Relaxed structures from a DFT study of these cases:
- S on C's site with added H near the interface of SiO2 on 4H-SiC(11-20)
- S on C's site near the interface of SiO2 on 4H-SiC(11-20)

They can include metastable forms and reference structures, such as a clean host or a free molecule. Learned potentials proposed many of the starting structures, and made any amorphous part.

A periodic cell (C79H5O57SSi106, charge -1), relaxed in HSE06:
248
Lattice="10.6618 0 0 0 10.0772 0 0.455 0.5969 26.1351" pbc="T T T"
C 8.108 2.115 0.531
Si 2.813 0.153 0.618
C 2.836 2.075 0.581
C 4.563 7.078 0.644
C 6.426 9.523 0.634
Si 8.128 0.214 0.73
Si 4.582 5.187 0.712
C 10.065 7.223 0.742
Si 6.356 7.623 0.667
C 1.091 9.514 0.744
Si 1.035 2.637 0.771
Si 6.339 2.732 0.772
C 0.949 4.533 0.776
C 6.349 4.602 0.82
Si 9.937 5.354 0.787
Si 1.189 7.671 0.888
Si 9.035 2.731 2.136
Si 5.465 0.149 2.169
Si 0.144 0.174 2.219
Si 3.712 2.669 2.178
C 3.702 4.553 2.23
C 7.291 7.111 2.217
Si 3.737 7.714 2.237
Si 9.066 7.775 2.233
C 3.691 9.618 2.183
C 9.034 9.661 2.23
C 5.475 2.038 2.254
C 0.134 2.058 2.26
C 9.044 4.623 2.264
Si 1.93 5.164 2.283
Si 7.268 5.228 2.307
C 2.004 7.034 2.364
Si 2.821 0.171 3.734
C 2.812 2.063 3.726
C 8.152 2.092 3.711
C 1.049 9.613 3.75
C 6.379 9.62 3.719
Si 8.149 0.2 3.756
Si 1.032 2.684 3.788
Si 6.37 2.686 3.776
C 1.038 4.566 3.808
C 6.37 4.576 3.804
Si 4.6 5.203 3.769
Si 9.933 5.217 3.799
C 4.636 7.103 3.755
C 9.94 7.118 3.771
Si 1.059 7.724 3.815
Si 6.402 7.736 3.758
Si 0.159 0.174 5.297
Si 5.489 0.173 5.274
C 0.151 2.064 5.313
C 5.486 2.066 5.302
Si 3.708 2.689 5.277
Si 9.041 2.699 5.282
C 3.713 4.579 5.297
C 9.044 4.586 5.316
Si 1.939 5.209 5.328
Si 7.269 5.213 5.325
C 1.95 7.104 5.331
C 7.282 7.109 5.293
Si 3.726 7.73 5.288
Si 9.052 7.74 5.304
C 3.715 9.618 5.265
C 9.04 9.631 5.284
Si 2.828 0.177 6.808
Si 8.158 0.181 6.825
C 2.822 2.07 6.809
C 8.153 2.074 6.819
Si 6.377 2.695 6.842
C 6.382 4.583 6.848
Si 4.608 5.211 6.835
Si 9.941 5.216 6.848
C 4.619 7.106 6.809
C 9.945 7.113 6.829
Si 6.39 7.736 6.826
C 1.052 9.624 6.826
C 6.383 9.623 6.807
Si 1.045 2.695 6.851
C 1.053 4.583 6.853
Si 1.059 7.735 6.855
Si 3.728 7.734 8.336
C 3.723 9.622 8.327
C 9.051 9.627 8.35
C 0.158 2.077 8.385
C 5.491 2.074 8.371
Si 3.712 2.698 8.354
Si 9.047 2.7 8.369
C 3.721 4.585 8.36
C 9.054 4.587 8.369
Si 1.945 5.213 8.397
Si 7.281 5.217 8.381
C 1.955 7.111 8.377
C 7.282 7.112 8.355
Si 9.056 7.739 8.363
Si 0.163 10.261 8.373
Si 5.496 10.257 8.352
C 2.817 2.066 9.863
C 8.157 2.076 9.9
Si 1.05 2.709 9.938
Si 6.381 2.698 9.922
C 1.069 4.595 9.929
C 6.394 4.591 9.907
Si 4.618 5.2 9.905
Si 9.957 5.215 9.906
C 4.626 7.104 9.863
C 9.957 7.11 9.877
Si 1.054 7.742 9.91
Si 6.404 7.745 9.892
C 1.056 9.63 9.895
C 6.393 9.628 9.877
Si 2.824 10.267 9.86
Si 8.172 10.259 9.894
Si 3.644 7.809 11.274
Si 3.705 2.66 11.407
Si 9.054 2.707 11.441
C 3.739 4.523 11.396
C 9.052 4.592 11.421
C 1.94 7.125 11.445
C 7.333 7.121 11.407
Si 9.115 7.746 11.421
C 3.716 9.647 11.367
C 9.08 9.633 11.406
Si 5.5 10.263 11.42
C 5.493 2.071 11.454
C 10.818 2.08 11.484
Si 1.987 5.222 11.515
Si 7.276 5.217 11.455
Si 10.851 10.263 11.459
C 2.782 2.039 12.884
Si 9.976 5.224 12.938
Si 6.614 7.861 12.945
C 6.437 9.689 12.925
Si 8.189 10.267 12.942
C 8.152 2.075 12.97
Si 1.064 2.718 13.048
Si 6.384 2.708 13.015
C 1.06 4.585 13.003
C 6.388 4.592 12.993
Si 4.507 5.009 13.036
C 9.997 7.112 12.951
C 1.063 9.63 12.994
Si 2.85 10.233 12.989
H 2.937 5.86 13.095
S 4.612 7.156 13.073
Si 1.126 7.764 13.065
Si 9.039 2.739 14.432
C 9.068 9.56 14.418
C 3.832 9.713 14.362
C 5.444 2.065 14.535
Si 3.614 2.498 14.459
C 9.061 4.62 14.456
Si 7.303 5.305 14.479
Si 2.102 5.368 14.469
C 7.337 7.175 14.494
Si 9.094 7.706 14.472
Si 10.786 10.203 14.526
Si 5.497 10.258 14.506
C 10.781 2.026 14.594
C 3.77 4.392 14.633
C 1.984 7.261 14.678
Si 3.531 8.245 15.285
H 8.554 9.931 15.311
H 2.914 2.031 15.665
O 1.032 5.008 15.707
O 5.612 2.672 15.848
O 6.435 5.046 15.839
O 9.806 6.931 15.775
O 4.849 7.391 15.841
O 6.319 9.526 15.751
Si 10.117 5.302 15.852
O 0.562 9.477 15.926
O 0.401 2.417 15.984
O 8.523 2.354 15.959
Si 5.036 4.225 15.98
Si 6.384 7.896 15.951
Si 1.345 8.081 16.266
O 2.82 8.613 16.719
Si 9.761 2.821 16.923
O 9.694 4.442 17.178
O 4.373 4.538 17.414
O 7.074 7.553 17.392
O 0.906 7.276 17.625
O 9.749 2.113 18.349
Si 7.06 8.124 18.91
Si 4.424 4.286 18.988
Si 1.367 7.699 19.112
O 5.594 8.799 19.055
O 8.379 9.062 19.081
O 3.964 2.793 19.326
O 2.953 7.976 19.299
O 5.95 4.457 19.474
O 0.426 8.972 19.463
O 3.631 10.391 19.566
O 3.472 5.307 19.782
Si 4.163 8.91 19.791
Si 9.283 2.208 19.883
O 7.731 2.604 19.994
O 7.215 7.091 20.143
Si 9.641 9.321 20.074
Si 3.257 1.692 20.236
O 1.129 6.473 20.156
O 1.667 1.952 20.286
O 9.547 0.773 20.535
Si 6.809 3.747 20.637
O 10.151 3.245 20.764
Si 2.338 5.669 20.872
Si 0.954 2.931 21.35
O 7.695 4.877 21.354
O 9.575 8.488 21.441
O 4.419 8.607 21.366
O 1.743 4.321 21.509
Si 7.154 6.37 21.583
O 3.712 1.716 21.787
O 5.827 3.171 21.756
O 5.63 6.393 22.131
O 3.008 6.506 22.089
Si 4.354 7.353 22.375
Si 4.974 2.172 22.66
O 0.974 2.238 22.827
O 8.069 6.986 22.769
Si 8.917 8.35 22.884
O 5.86 0.897 23.04
O 7.915 9.547 23.241
O 4.396 7.899 23.894
Si 7.15 0.673 23.975
O 8.052 2.021 23.954
O 4.511 2.902 24.014
O 10.105 8.275 23.988
O 10.038 3.749 24.071
Si 0.85 3.103 24.183
O 2.21 3.996 24.361
O 7.603 4.556 24.457
Si 8.64 3.292 24.765
Si 3.638 3.659 25.12
Si 3.966 8.348 25.37
Si 10.307 8.98 25.419
O 6.465 10.509 25.443
O 4.325 5.083 25.532
Si 7.787 5.791 25.517
O 7.467 7.411 25.48
O 0.977 9.948 25.537
O 3.872 9.984 25.478
O 9.161 10.118 25.548
O 0.76 2.44 25.66
H 6.018 2.91 25.737
O 9.395 5.648 25.686
O 2.482 7.74 25.704
H 1.927 5.525 26.039

A periodic cell (C79H5O57SSi106, charge +3), relaxed in HSE06:
248
Lattice="10.6618 0 0 0 10.0772 0 0.455 0.5969 26.1351" pbc="T T T"
C 8.109 2.129 0.528
Si 2.812 0.18 0.612
C 2.836 2.096 0.582
C 4.558 7.095 0.65
C 6.424 9.537 0.625
Si 8.125 0.232 0.72
Si 4.58 5.205 0.705
C 10.058 7.237 0.748
Si 6.352 7.637 0.664
C 1.087 9.537 0.743
Si 1.033 2.655 0.762
Si 6.337 2.746 0.759
C 0.947 4.551 0.777
C 6.346 4.615 0.816
Si 9.932 5.368 0.778
Si 1.179 7.679 0.892
Si 9.028 2.747 2.121
Si 0.134 0.192 2.224
Si 5.461 0.17 2.156
Si 3.708 2.689 2.169
C 3.698 4.574 2.234
C 7.282 7.126 2.225
Si 3.732 7.733 2.233
Si 9.055 7.79 2.231
C 3.685 9.635 2.19
C 9.028 9.676 2.232
C 0.132 2.075 2.261
C 5.472 2.057 2.254
C 9.04 4.638 2.265
Si 1.924 5.181 2.276
Si 7.26 5.243 2.297
C 1.999 7.054 2.376
Si 2.814 0.192 3.728
Si 8.14 0.219 3.749
C 2.807 2.083 3.732
C 8.147 2.11 3.714
C 6.371 9.638 3.722
Si 1.026 2.703 3.779
Si 6.364 2.706 3.763
C 1.031 4.585 3.813
C 6.363 4.594 3.808
Si 4.593 5.223 3.763
Si 9.924 5.235 3.791
C 4.627 7.121 3.767
C 9.93 7.136 3.781
Si 1.048 7.742 3.814
Si 6.393 7.755 3.753
C 1.042 9.632 3.759
Si 0.148 0.196 5.289
Si 5.481 0.195 5.264
C 0.143 2.084 5.319
C 5.479 2.085 5.305
Si 3.701 2.71 5.267
Si 9.033 2.72 5.269
C 3.704 4.599 5.309
C 9.034 4.605 5.323
Si 1.93 5.229 5.319
Si 7.26 5.234 5.315
C 1.939 7.124 5.344
C 7.27 7.129 5.307
Si 3.714 7.75 5.282
Si 9.039 7.76 5.298
C 3.707 9.638 5.279
C 9.031 9.649 5.293
Si 2.814 0.201 6.798
Si 8.147 0.203 6.816
C 2.813 2.092 6.82
C 8.144 2.095 6.826
Si 1.035 2.717 6.837
Si 6.37 2.717 6.822
Si 4.599 5.234 6.827
Si 9.928 5.238 6.837
C 4.605 7.128 6.828
C 9.931 7.134 6.845
Si 1.042 7.758 6.846
Si 6.377 7.758 6.821
C 1.041 9.645 6.837
C 6.372 9.644 6.821
C 1.04 4.604 6.863
C 6.37 4.605 6.856
Si 5.485 0.205 8.341
Si 3.703 2.723 8.338
Si 3.707 7.759 8.326
Si 0.148 0.206 8.356
C 0.146 2.098 8.393
C 5.479 2.096 8.374
Si 9.035 2.722 8.352
C 3.708 4.609 8.383
C 9.038 4.609 8.38
Si 1.932 5.238 8.377
Si 7.267 5.241 8.364
C 1.937 7.135 8.394
C 7.264 7.135 8.378
Si 9.039 7.763 8.356
C 3.711 9.646 8.351
C 9.037 9.649 8.366
Si 2.803 0.226 9.844
C 2.805 2.105 9.881
C 8.145 2.099 9.91
Si 1.029 2.727 9.919
Si 6.374 2.72 9.887
C 1.047 4.612 9.932
C 6.377 4.615 9.923
Si 4.604 5.232 9.899
Si 9.934 5.24 9.891
C 4.609 7.129 9.887
C 9.933 7.134 9.902
Si 1.03 7.766 9.897
Si 6.385 7.771 9.891
C 1.041 9.656 9.909
C 6.38 9.651 9.901
Si 8.159 10.284 9.886
Si 3.61 7.828 11.251
C 5.471 2.096 11.441
Si 3.688 2.692 11.401
Si 9.04 2.727 11.428
C 9.05 4.615 11.443
Si 7.284 5.254 11.419
C 7.296 7.152 11.447
Si 9.085 7.77 11.425
C 3.711 9.665 11.39
C 9.055 9.654 11.429
Si 5.497 10.288 11.41
Si 10.82 10.293 11.438
C 10.804 2.112 11.497
C 3.71 4.596 11.46
Si 1.93 5.236 11.458
C 1.919 7.137 11.468
C 2.764 2.049 12.904
Si 6.386 2.725 12.937
Si 9.971 5.249 12.946
Si 2.765 10.245 12.918
C 8.134 2.09 12.978
Si 1.03 2.74 13.049
C 1.099 4.64 13.037
C 6.391 4.609 12.993
Si 4.578 5.014 13.03
C 9.945 7.131 12.978
Si 1.038 7.773 13.024
Si 6.606 7.863 12.996
C 1.02 9.642 12.987
C 6.434 9.701 12.979
Si 8.211 10.283 12.966
S 4.558 7.236 13.13
C 3.898 9.617 14.235
Si 3.58 2.603 14.424
Si 9.028 2.724 14.446
Si 7.38 5.281 14.389
H 2.905 7.573 14.381
Si 5.543 0.356 14.452
C 5.407 2.205 14.465
C 9.074 4.601 14.477
C 7.348 7.141 14.522
Si 9.102 7.717 14.535
C 9.054 9.573 14.485
Si 10.78 10.23 14.53
C 10.773 2.046 14.596
C 3.705 4.507 14.612
Si 1.967 5.345 14.594
C 1.909 7.221 14.617
H 8.554 9.949 15.388
H 3.002 2.031 15.665
O 5.717 2.888 15.69
O 0.976 4.99 15.819
O 9.761 6.912 15.831
O 6.373 5.272 15.859
Si 10.051 5.295 15.938
Si 4.34 8.876 15.913
O 0.725 9.524 15.862
O 8.501 2.321 15.954
O 0.374 2.434 15.982
Si 4.949 4.313 16.001
O 5.707 9.805 15.986
O 4.913 7.365 16.076
Si 6.481 6.987 16.151
Si 1.618 8.217 16.218
O 3.005 8.983 16.739
Si 9.725 2.776 16.962
O 9.598 4.404 17.209
O 4.37 4.571 17.438
O 7.193 7.222 17.54
O 1.215 7.339 17.502
O 9.739 2.036 18.347
O 5.618 8.664 18.936
Si 4.476 4.265 19.048
Si 7.093 7.997 19.01
Si 1.451 7.679 19.088
O 8.396 8.945 19.063
O 3.92 2.8 19.3
O 3.008 8.037 19.284
O 6.038 4.368 19.402
O 0.404 8.864 19.386
O 3.841 10.399 19.586
O 3.612 5.356 19.82
Si 4.263 8.883 19.821
Si 9.312 2.128 19.915
O 7.769 2.537 20.029
O 1.216 6.399 20.041
Si 9.653 9.22 20.079
Si 3.307 1.659 20.256
O 1.704 1.835 20.287
O 7.173 7.061 20.288
O 9.573 0.676 20.515
Si 6.851 3.698 20.647
O 10.211 3.172 20.736
Si 2.396 5.636 20.863
Si 1.013 2.862 21.336
O 1.825 4.252 21.418
O 7.717 4.827 21.381
O 9.584 8.387 21.436
O 4.559 8.515 21.355
O 5.791 3.167 21.706
Si 7.155 6.294 21.716
O 3.72 1.71 21.808
O 3 6.516 22.077
O 5.631 6.289 22.256
Si 4.378 7.301 22.414
Si 4.989 2.172 22.674
O 1.003 2.228 22.83
O 8.092 6.942 22.855
Si 8.936 8.32 22.902
O 5.889 0.902 23.023
O 7.941 9.536 23.216
O 8.07 2.018 23.948
O 4.379 7.913 23.899
Si 7.177 0.664 23.962
O 4.534 2.917 24.017
O 10.136 8.283 23.989
O 10.045 3.754 24.052
Si 0.857 3.109 24.176
O 2.216 4.005 24.351
O 7.6 4.557 24.455
Si 8.649 3.299 24.749
Si 3.644 3.676 25.11
Si 3.959 8.368 25.375
Si 10.306 8.988 25.42
O 6.475 10.5 25.427
O 4.32 5.102 25.531
Si 7.787 5.802 25.506
O 7.47 7.426 25.488
O 3.871 10.003 25.483
O 9.167 10.13 25.545
O 0.979 9.966 25.557
O 0.76 2.454 25.659
H 6.012 2.904 25.737
O 9.394 5.656 25.681
O 2.476 7.76 25.715
H 1.926 5.541 26.037

A periodic cell (C79H4O57SSi106, charge +1, net moment 1 μB), relaxed in r2SCAN:
247
Lattice="10.6618 0 0 0 10.0772 0 0.455 0.5969 26.1351" pbc="T T T"
C 8.107 2.13 0.506
Si 2.811 0.176 0.601
C 2.832 2.097 0.568
C 4.558 7.097 0.638
C 6.424 9.538 0.622
Si 8.125 0.232 0.705
Si 6.336 2.746 0.748
Si 4.578 5.206 0.691
C 10.056 7.241 0.731
Si 6.351 7.643 0.652
C 1.093 9.534 0.741
Si 1.028 2.656 0.757
C 0.943 4.552 0.76
C 6.346 4.618 0.794
Si 9.93 5.372 0.76
Si 1.18 7.69 0.874
Si 9.03 2.752 2.115
Si 0.136 0.196 2.206
Si 5.458 0.173 2.154
C 5.471 2.061 2.242
Si 3.708 2.691 2.163
C 3.696 4.575 2.219
C 9.037 4.643 2.248
C 7.28 7.13 2.212
Si 3.729 7.736 2.229
Si 9.055 7.794 2.219
C 3.685 9.639 2.177
C 9.025 9.681 2.217
C 0.13 2.08 2.252
Si 1.923 5.186 2.266
Si 7.259 5.247 2.285
C 1.993 7.056 2.358
Si 2.813 0.193 3.724
Si 8.141 0.221 3.741
C 2.807 2.085 3.723
C 8.146 2.114 3.705
Si 6.391 7.758 3.749
C 1.041 9.635 3.748
C 6.371 9.641 3.716
Si 1.025 2.707 3.775
Si 6.364 2.708 3.76
C 1.03 4.588 3.801
C 6.362 4.598 3.796
Si 4.591 5.225 3.757
Si 9.923 5.239 3.783
C 4.624 7.124 3.758
C 9.927 7.14 3.77
Si 1.048 7.746 3.804
Si 0.149 0.197 5.287
Si 5.48 0.195 5.266
C 0.144 2.087 5.312
C 5.48 2.088 5.299
Si 3.701 2.712 5.268
Si 9.033 2.721 5.27
C 3.703 4.602 5.301
C 9.034 4.608 5.314
Si 1.928 5.232 5.316
Si 7.258 5.236 5.313
C 1.936 7.127 5.334
C 7.267 7.132 5.3
Si 3.713 7.753 5.284
Si 9.038 7.763 5.297
C 3.705 9.641 5.271
C 9.03 9.653 5.286
Si 2.818 0.199 6.805
Si 8.148 0.204 6.82
C 2.815 2.094 6.817
C 8.146 2.097 6.822
Si 1.037 2.717 6.841
Si 6.369 2.717 6.829
Si 4.597 5.236 6.831
Si 9.928 5.24 6.839
C 4.602 7.13 6.827
C 9.928 7.136 6.841
Si 1.043 7.76 6.847
Si 6.375 7.759 6.826
C 1.04 9.647 6.832
C 6.372 9.646 6.818
C 1.041 4.606 6.856
C 6.371 4.607 6.851
Si 3.704 2.72 8.35
Si 3.708 7.761 8.342
C 3.709 9.648 8.347
Si 0.152 0.205 8.367
Si 5.485 0.203 8.353
C 0.149 2.099 8.391
C 5.483 2.098 8.373
Si 9.036 2.721 8.362
C 3.711 4.609 8.379
C 9.04 4.61 8.379
Si 1.933 5.239 8.382
Si 7.266 5.242 8.373
C 1.934 7.136 8.39
C 7.262 7.136 8.378
Si 9.037 7.764 8.366
C 9.037 9.651 8.366
C 2.811 2.098 9.883
C 8.15 2.1 9.914
Si 1.037 2.724 9.929
Si 6.374 2.718 9.905
C 1.05 4.612 9.93
C 6.381 4.614 9.925
Si 4.604 5.234 9.909
Si 9.936 5.242 9.902
C 4.605 7.131 9.897
C 9.927 7.136 9.907
Si 1.031 7.768 9.908
Si 6.382 7.772 9.905
C 1.043 9.656 9.909
C 6.379 9.652 9.905
Si 2.815 10.29 9.871
Si 8.159 10.282 9.903
Si 3.625 7.83 11.298
C 5.478 2.094 11.447
Si 3.688 2.688 11.419
Si 9.046 2.725 11.444
C 3.715 4.582 11.448
C 9.056 4.617 11.449
Si 7.285 5.255 11.437
Si 9.077 7.776 11.445
C 3.701 9.667 11.405
C 9.061 9.657 11.438
Si 5.489 10.279 11.437
C 10.812 2.115 11.5
Si 1.942 5.238 11.463
C 1.921 7.138 11.459
C 7.281 7.154 11.463
Si 10.832 10.291 11.458
C 2.772 2.058 12.907
C 8.145 2.083 12.989
Si 6.389 2.715 12.963
C 1.108 4.646 13.037
C 6.409 4.597 12.999
Si 4.595 5.023 13.016
Si 9.985 5.256 12.959
C 9.96 7.138 12.989
Si 1.073 7.795 13.031
Si 6.54 7.866 13.016
C 1.034 9.653 12.99
C 6.428 9.704 12.995
Si 2.817 10.236 13.007
Si 8.197 10.27 12.986
Si 1.06 2.744 13.054
S 4.482 7.181 13.197
Si 7.378 5.289 14.405
C 3.806 9.747 14.378
C 5.432 2.189 14.483
Si 3.596 2.553 14.452
Si 9.036 2.721 14.455
C 9.082 4.603 14.489
C 7.347 7.151 14.515
Si 9.098 7.727 14.542
C 9.074 9.578 14.504
Si 10.813 10.222 14.545
Si 5.465 10.4 14.475
C 10.785 2.044 14.597
C 3.728 4.494 14.596
Si 2.019 5.343 14.587
C 1.875 7.207 14.627
H 8.556 9.948 15.4
H 2.98 2.137 15.724
O 5.761 2.916 15.712
O 1.001 5.005 15.813
O 9.748 6.915 15.847
O 6.372 5.302 15.872
Si 10.07 5.304 15.937
Si 4.285 8.936 15.873
O 0.77 9.518 15.88
O 8.514 2.329 15.974
O 0.398 2.434 16.008
Si 4.957 4.328 15.979
O 5.781 9.72 15.978
Si 6.437 7.048 16.123
O 4.871 7.376 16.059
Si 1.696 8.223 16.228
O 3.046 8.892 16.887
Si 9.744 2.785 16.966
O 9.634 4.413 17.227
O 4.361 4.579 17.427
O 7.175 7.237 17.526
O 1.201 7.315 17.49
O 9.743 2.042 18.362
Si 4.476 4.254 19.018
Si 7.08 8.002 18.982
O 5.608 8.677 18.951
Si 1.438 7.643 19.066
O 8.386 8.956 19.062
O 3.943 2.775 19.285
O 6.039 4.361 19.393
O 2.992 7.967 19.358
O 0.408 8.847 19.389
O 3.772 10.367 19.577
O 3.608 5.317 19.833
Si 4.242 8.863 19.815
Si 9.307 2.117 19.921
O 7.755 2.507 20.05
O 1.185 6.358 20.027
Si 9.653 9.21 20.067
Si 3.289 1.651 20.231
O 1.688 1.857 20.264
O 7.171 7.061 20.272
O 9.587 0.666 20.527
Si 6.842 3.689 20.638
O 10.187 3.17 20.761
Si 2.384 5.628 20.855
Si 1.001 2.862 21.337
O 1.81 4.252 21.446
O 7.718 4.818 21.369
O 9.574 8.365 21.422
O 4.567 8.524 21.359
O 5.778 3.175 21.708
Si 7.147 6.287 21.692
O 3.704 1.701 21.788
O 2.988 6.519 22.069
O 5.619 6.268 22.234
Si 4.375 7.296 22.399
Si 4.972 2.164 22.656
O 1.003 2.203 22.825
O 8.075 6.93 22.848
Si 8.923 8.309 22.887
O 5.873 0.89 22.998
O 7.929 9.531 23.191
Si 7.164 0.659 23.94
O 8.055 2.019 23.913
O 4.394 7.902 23.891
O 4.521 2.902 24.006
O 10.04 3.748 24.024
O 10.124 8.275 23.975
Si 0.852 3.099 24.165
O 2.211 4.002 24.328
O 7.596 4.561 24.425
Si 8.64 3.296 24.725
Si 3.637 3.673 25.1
Si 3.963 8.366 25.364
Si 10.308 8.996 25.402
O 6.46 10.503 25.405
O 4.319 5.104 25.508
Si 7.783 5.807 25.482
O 7.467 7.436 25.466
O 0.977 9.968 25.514
O 3.871 10.005 25.46
O 9.155 10.131 25.52
O 0.749 2.455 25.65
H 6.013 2.906 25.724
O 9.393 5.662 25.654
O 2.478 7.754 25.695
H 1.924 5.542 26.023

A periodic cell (C79H4O57SSi106), relaxed in r2SCAN:
247
Lattice="10.6618 0 0 0 10.0772 0 0.455 0.5969 26.1351" pbc="T T T"
C 8.113 2.126 0.509
Si 2.821 0.169 0.602
C 2.839 2.09 0.572
C 4.569 7.091 0.634
Si 6.361 7.639 0.649
C 6.433 9.535 0.622
Si 8.135 0.228 0.706
Si 4.587 5.2 0.691
C 10.069 7.234 0.728
C 1.103 9.525 0.738
Si 1.036 2.648 0.759
Si 6.344 2.742 0.752
C 0.952 4.545 0.762
C 6.354 4.613 0.796
Si 9.939 5.366 0.763
Si 1.193 7.682 0.869
Si 9.04 2.745 2.119
Si 0.148 0.188 2.207
Si 5.47 0.165 2.156
C 5.481 2.054 2.244
Si 3.717 2.684 2.166
C 3.707 4.568 2.218
C 9.048 4.636 2.249
C 7.293 7.124 2.206
Si 3.741 7.728 2.226
Si 9.069 7.787 2.218
C 3.697 9.632 2.175
C 9.037 9.674 2.216
C 0.14 2.072 2.254
Si 1.934 5.178 2.268
Si 7.27 5.24 2.287
C 2.006 7.049 2.353
Si 2.827 0.184 3.725
Si 8.155 0.212 3.744
C 2.819 2.077 3.724
C 8.159 2.105 3.706
Si 6.406 7.749 3.747
C 1.054 9.626 3.746
C 6.384 9.633 3.713
Si 1.038 2.698 3.78
Si 6.377 2.7 3.766
C 1.044 4.579 3.801
C 6.376 4.59 3.795
Si 4.604 5.216 3.759
Si 9.937 5.23 3.786
C 4.639 7.116 3.751
C 9.942 7.131 3.766
Si 1.063 7.737 3.804
Si 0.165 0.187 5.291
Si 5.496 0.186 5.268
C 0.159 2.078 5.314
C 5.495 2.079 5.301
Si 3.716 2.702 5.273
Si 9.048 2.712 5.276
C 3.719 4.592 5.299
C 9.05 4.598 5.314
Si 1.944 5.221 5.32
Si 7.274 5.226 5.316
C 1.953 7.117 5.33
C 7.285 7.122 5.292
Si 3.73 7.743 5.282
Si 9.056 7.752 5.297
C 3.72 9.632 5.265
C 9.046 9.643 5.283
Si 2.836 0.189 6.806
Si 8.165 0.193 6.822
C 2.832 2.084 6.816
C 8.162 2.086 6.824
Si 1.053 2.706 6.849
Si 6.386 2.706 6.838
Si 4.615 5.224 6.834
Si 9.945 5.229 6.844
C 4.622 7.119 6.813
C 9.948 7.125 6.834
Si 6.396 7.748 6.823
C 1.058 9.636 6.831
C 6.39 9.636 6.811
C 1.059 4.595 6.857
C 6.389 4.596 6.851
Si 1.063 7.748 6.851
Si 3.732 7.749 8.334
C 3.728 9.636 8.337
Si 0.17 0.193 8.375
Si 5.505 0.191 8.354
C 0.167 2.087 8.395
C 5.502 2.086 8.381
Si 3.723 2.709 8.356
Si 9.054 2.709 8.371
C 3.731 4.598 8.376
C 9.06 4.598 8.378
Si 1.954 5.227 8.39
Si 7.285 5.228 8.38
C 1.958 7.124 8.386
C 7.286 7.124 8.364
Si 9.061 7.751 8.365
C 9.057 9.639 8.36
C 2.831 2.085 9.88
C 8.17 2.087 9.916
Si 1.058 2.71 9.942
Si 6.392 2.706 9.928
C 1.072 4.599 9.932
C 6.403 4.601 9.926
Si 4.627 5.22 9.915
Si 9.958 5.227 9.91
C 4.631 7.119 9.871
C 9.96 7.121 9.894
Si 1.058 7.754 9.916
Si 6.411 7.758 9.897
C 1.063 9.644 9.912
C 6.4 9.64 9.892
Si 2.834 10.279 9.869
Si 8.181 10.269 9.903
Si 3.645 7.823 11.268
Si 3.71 2.674 11.426
C 3.736 4.565 11.446
C 9.082 4.6 11.448
C 7.334 7.129 11.427
Si 9.122 7.759 11.438
C 9.087 9.644 11.428
C 3.719 9.657 11.387
Si 5.505 10.268 11.432
C 5.5 2.084 11.472
C 10.834 2.099 11.511
Si 9.066 2.711 11.455
Si 1.967 5.224 11.475
Si 7.306 5.228 11.457
C 1.949 7.125 11.463
Si 10.86 10.273 11.479
C 2.793 2.048 12.904
C 8.164 2.071 12.988
Si 6.405 2.693 13.032
C 1.133 4.642 13.048
C 6.439 4.583 13.013
Si 4.626 4.972 13.029
Si 10.001 5.245 12.97
C 10.007 7.127 12.979
Si 6.608 7.852 12.966
C 1.074 9.632 13.017
C 6.427 9.681 12.952
Si 2.856 10.238 13.01
Si 8.191 10.261 12.966
Si 1.085 2.737 13.074
S 4.577 7.132 13.077
Si 1.134 7.767 13.079
C 3.828 9.711 14.39
C 5.436 2.078 14.547
Si 3.616 2.524 14.468
Si 9.043 2.732 14.455
C 9.082 4.617 14.483
Si 7.332 5.311 14.511
C 7.343 7.177 14.509
Si 9.098 7.716 14.502
C 9.075 9.568 14.451
Si 5.494 10.26 14.541
C 10.79 2.033 14.615
C 3.76 4.461 14.602
Si 2.052 5.347 14.614
Si 10.799 10.205 14.551
C 2.011 7.228 14.684
Si 3.546 8.239 15.311
H 8.564 9.941 15.346
H 2.908 2.1 15.684
O 1.008 4.978 15.814
O 9.797 6.923 15.809
O 4.86 7.365 15.839
O 6.314 9.522 15.783
O 5.561 2.71 15.873
O 6.448 5.053 15.861
Si 10.076 5.292 15.921
O 0.584 9.456 15.938
O 8.502 2.339 15.97
O 0.388 2.41 16.032
Si 5.022 4.28 16.001
Si 6.394 7.887 15.98
Si 1.364 8.066 16.299
O 2.84 8.597 16.744
Si 9.728 2.791 16.966
O 9.639 4.418 17.226
O 4.331 4.591 17.415
O 7.091 7.524 17.404
O 0.919 7.242 17.636
O 9.716 2.063 18.376
Si 7.06 8.116 18.925
Si 4.418 4.287 18.995
O 5.587 8.79 19.021
Si 1.369 7.677 19.136
O 8.38 9.059 19.076
O 3.943 2.787 19.289
O 2.955 7.956 19.301
O 5.965 4.428 19.428
O 0.426 8.958 19.456
O 3.624 10.377 19.55
O 3.494 5.306 19.819
Si 4.166 8.899 19.787
Si 9.266 2.174 19.925
O 7.711 2.558 20.026
Si 9.64 9.296 20.084
Si 3.244 1.683 20.215
O 1.127 6.448 20.171
O 7.201 7.094 20.164
O 1.651 1.939 20.262
O 9.552 0.742 20.578
Si 6.799 3.735 20.629
O 10.14 3.229 20.775
Si 2.341 5.653 20.902
O 7.699 4.861 21.334
Si 0.95 2.907 21.351
O 9.568 8.426 21.426
O 4.444 8.587 21.355
O 1.748 4.295 21.518
Si 7.15 6.348 21.599
O 5.781 3.201 21.739
O 3.697 1.71 21.767
O 5.621 6.352 22.136
O 2.998 6.508 22.113
Si 4.362 7.34 22.378
Si 4.959 2.17 22.643
O 0.976 2.206 22.825
O 8.06 6.96 22.791
Si 8.914 8.328 22.88
O 5.862 0.896 22.995
O 7.918 9.54 23.211
Si 7.149 0.671 23.94
O 8.051 2.025 23.917
O 4.425 7.909 23.887
O 4.508 2.884 24.009
O 10.042 3.754 24.04
O 10.111 8.268 23.975
Si 0.851 3.095 24.169
O 2.21 3.996 24.339
O 7.601 4.565 24.425
Si 8.639 3.297 24.729
Si 3.639 3.665 25.104
Si 3.978 8.362 25.358
Si 10.314 8.989 25.399
O 6.461 10.513 25.412
O 4.328 5.094 25.509
Si 7.789 5.805 25.484
O 7.474 7.432 25.459
O 0.988 9.957 25.509
O 3.88 10 25.46
O 9.169 10.131 25.524
O 0.754 2.445 25.654
H 6.021 2.909 25.724
O 9.399 5.661 25.659
O 2.492 7.748 25.688
H 1.933 5.534 26.024
